tetragonal ZnSr4O5 [I4/mmm]; rigid-ion Morse (force field); elastic constant C44: 32.68 GPa; Poisson's ratio (Hill average): 0.267; longitudinal speed of sound in a polycrystal: 5.133 km/s; transverse speed of sound in a polycrystal: 2.893 km/s; elastic Debye temperature: 382.1 K